When gaseous Sn(CH2SiMe3)Cl3 (name: trichloro(trimethylsilylmethyl)tin) is calculated with binary-encounter-Bethe (BEB) theory on Hartree-Fock orbitals with an ωB97M-V threshold (remark: not checked against measurements), the total electron-impact ionization cross section at 12 eV is 0.211 Å², the total electron-impact ionization cross section at 15 eV is 2.45 Å², the total electron-impact ionization cross section at 20 eV is 8.78 Å², the total electron-impact ionization cross section at 30 eV is 17.6 Å², the total electron-impact ionization cross section at 50 eV is 24.7 Å² and the total electron-impact ionization cross section at 70 eV is 25.9 Å².
When gaseous Be(OH)2 (name: dihydroxoberyllium) is calculated with binary-encounter-Bethe (BEB) theory on Hartree-Fock orbitals with an ωB97M-V threshold (remark: not checked against measurements), the total electron-impact ionization cross section at 12 eV is 0.0127 Å², the total electron-impact ionization cross section at 15 eV is 0.441 Å², the total electron-impact ionization cross section at 20 eV is 1.45 Å², the total electron-impact ionization cross section at 30 eV is 3.13 Å², the total electron-impact ionization cross section at 50 eV is 4.69 Å² and the total electron-impact ionization cross section at 70 eV is 5.21 Å².
We ran binary-encounter-Bethe (BEB) theory on Hartree-Fock orbitals with an ωB97M-V threshold on gaseous c-C4H3F5 (name: 1,1,2,2,3-pentafluorocyclobutane) (remark: not checked against measurements) and found that its total electron-impact ionization cross section at 12 eV is 0.0117 Å², its total electron-impact ionization cross section at 15 eV is 0.222 Å², its total electron-impact ionization cross section at 20 eV is 1.19 Å², its total electron-impact ionization cross section at 30 eV is 4.48 Å², its total electron-impact ionization cross section at 50 eV is 8.53 Å² and its total electron-impact ionization cross section at 70 eV is 10.3 Å².
When gaseous PHCl2 (name: dichlorophosphine) is calculated with binary-encounter-Bethe (BEB) theory on Hartree-Fock orbitals with an ωB97M-V threshold (remark: not checked against measurements), the total electron-impact ionization cross section at 12 eV is 0.290 Å², the total electron-impact ionization cross section at 15 eV is 1.29 Å², the total electron-impact ionization cross section at 20 eV is 3.69 Å², the total electron-impact ionization cross section at 30 eV is 6.90 Å², the total electron-impact ionization cross section at 50 eV is 9.37 Å² and the total electron-impact ionization cross section at 70 eV is 9.75 Å².
When gaseous Ta(tBu)Cl4 (name: (tert-butyl)tetrachlorotantalum) is calculated with binary-encounter-Bethe (BEB) theory on Hartree-Fock orbitals with an ωB97M-V threshold (remark: not checked against measurements; Hartree-Fock's electronic state may differ from DFT's), the total electron-impact ionization cross section at 12 eV is 0.282 Å², the total electron-impact ionization cross section at 15 eV is 2.33 Å², the total electron-impact ionization cross section at 20 eV is 8.43 Å², the total electron-impact ionization cross section at 30 eV is 17.1 Å², the total electron-impact ionization cross section at 50 eV is 24.2 Å² and the total electron-impact ionization cross section at 70 eV is 25.8 Å².
When gaseous Al(OMe)3 (name: trimethoxoaluminium) is calculated with binary-encounter-Bethe (BEB) theory on Hartree-Fock orbitals with an ωB97M-V threshold (remark: not checked against measurements), the total electron-impact ionization cross section at 12 eV is 0.303 Å², the total electron-impact ionization cross section at 15 eV is 1.49 Å², the total electron-impact ionization cross section at 20 eV is 4.34 Å², the total electron-impact ionization cross section at 30 eV is 9.28 Å², the total electron-impact ionization cross section at 50 eV is 13.8 Å² and the total electron-impact ionization cross section at 70 eV is 15.2 Å².
We ran binary-encounter-Bethe (BEB) theory on Hartree-Fock orbitals with an ωB97M-V threshold on gaseous BrCl (name: bromine monochloride) (remark: not checked against measurements) and found that its total electron-impact ionization cross section at 12 eV is 0.295 Å², its total electron-impact ionization cross section at 15 eV is 1.12 Å², its total electron-impact ionization cross section at 20 eV is 2.99 Å², its total electron-impact ionization cross section at 30 eV is 5.27 Å², its total electron-impact ionization cross section at 50 eV is 6.95 Å² and its total electron-impact ionization cross section at 70 eV is 7.16 Å².
We ran binary-encounter-Bethe (BEB) theory on Hartree-Fock orbitals with an ωB97M-V threshold on gaseous NbF5(PH3) (name: pentafluoro(phosphine)niobium) (remark: not checked against measurements; Hartree-Fock's electronic state may differ from DFT's) and found that its total electron-impact ionization cross section at 12 eV is 0.0163 Å², its total electron-impact ionization cross section at 15 eV is 0.312 Å², its total electron-impact ionization cross section at 20 eV is 1.58 Å², its total electron-impact ionization cross section at 30 eV is 5.36 Å², its total electron-impact ionization cross section at 50 eV is 9.27 Å² and its total electron-impact ionization cross section at 70 eV is 10.9 Å².
We ran binary-encounter-Bethe (BEB) theory on Hartree-Fock orbitals with an ωB97M-V threshold on gaseous NbO(OMe)3 (name: trimethoxooxoniobium) (remark: not checked against measurements; Hartree-Fock's electronic state may differ from DFT's) and found that its total electron-impact ionization cross section at 12 eV is 0.152 Å², its total electron-impact ionization cross section at 15 eV is 1.27 Å², its total electron-impact ionization cross section at 20 eV is 4.42 Å², its total electron-impact ionization cross section at 30 eV is 10.0 Å², its total electron-impact ionization cross section at 50 eV is 15.3 Å² and its total electron-impact ionization cross section at 70 eV is 17.1 Å².
We ran binary-encounter-Bethe (BEB) theory on Hartree-Fock orbitals with an ωB97M-V threshold on gaseous SeO2Cl (name: chlorodioxoselenium) (remark: not checked against measurements; its ionization threshold is unsure) and found that its total electron-impact ionization cross section at 12 eV is 0.0583 Å², its total electron-impact ionization cross section at 15 eV is 0.527 Å², its total electron-impact ionization cross section at 20 eV is 2.09 Å², its total electron-impact ionization cross section at 30 eV is 4.74 Å², its total electron-impact ionization cross section at 50 eV is 7.28 Å² and its total electron-impact ionization cross section at 70 eV is 8.07 Å².
We ran binary-encounter-Bethe (BEB) theory on Hartree-Fock orbitals with an ωB97M-V threshold on gaseous ZrClBr3 (name: tribromochlorozirconium) (remark: not checked against measurements; Hartree-Fock's electronic state may differ from DFT's) and found that its total electron-impact ionization cross section at 12 eV is 0.176 Å², its total electron-impact ionization cross section at 15 eV is 2.52 Å², its total electron-impact ionization cross section at 20 eV is 7.35 Å², its total electron-impact ionization cross section at 30 eV is 13.0 Å², its total electron-impact ionization cross section at 50 eV is 17.0 Å² and its total electron-impact ionization cross section at 70 eV is 17.5 Å².
We ran binary-encounter-Bethe (BEB) theory on Hartree-Fock orbitals with an ωB97M-V threshold on gaseous TaF5(SMe2) (name: (dimethyl sulfide)pentafluorotantalum) (remark: not checked against measurements; Hartree-Fock's electronic state may differ from DFT's) and found that its total electron-impact ionization cross section at 12 eV is 0.181 Å², its total electron-impact ionization cross section at 15 eV is 0.658 Å², its total electron-impact ionization cross section at 20 eV is 2.63 Å², its total electron-impact ionization cross section at 30 eV is 7.70 Å², its total electron-impact ionization cross section at 50 eV is 12.9 Å² and its total electron-impact ionization cross section at 70 eV is 14.9 Å².